Calculations on RhSi3P3 [P1] with r2SCAN meta-GGA yield a theoretical electronic band gap of 0.9 eV.
With HSE06 hybrid DFT, we obtain for MgBr2·9H2O [C2/c] a theoretical electronic band gap of 5.8 eV.
Calculations on MnUO4 [Cmmm] with HSE06 hybrid DFT yield a theoretical electronic band gap of 1.9 eV.
Calculations on EuYbSn [P63/mmc] with HSE06 hybrid DFT yield a theoretical electronic band gap of 0.0 eV.
Calculations on monoclinic Li2SnO3 [C2/c] with HSE06 hybrid DFT yield a theoretical electronic band gap of 5.1 eV.
Calculations on AgFe2F8 [C2/m] with HSE06 hybrid DFT yield a theoretical electronic band gap of 2.9 eV.
Calculations on Ni5SbAs [P4/mmm] with HSE06 hybrid DFT yield a theoretical electronic band gap of 0.0 eV.
Calculations on FePd14Pt [Amm2] with r2SCAN meta-GGA yield a theoretical electronic band gap of 0.0 eV.